First-principles data

GaN, missing gallium atom paired with an oxygen-on-nitrogen substitution, spin state with total moment 2 μB for defect charge 0 and 1 μB for defect charge -1 by HISS + one-dimensional multiphonon theory with HSE06 coupling (remark: the spin is unsure; from an extrapolated curve; other routes probably dominate; such values missed their lab check badly, and real capture can be far faster) => direct multiphonon capture cross-section at 300 K (electron capture at charge 0) 1.6e-24 cm², direct multiphonon capture cross-section at 300 K (hole capture at charge -1) 1.5e-18 cm²
ZnO, phosphorus-on-oxygen substitution by DD-RSH-CAM (remark: a further charge may be stable; this method missed its lab check) => highest stable charge 7 e, lowest stable charge -1 e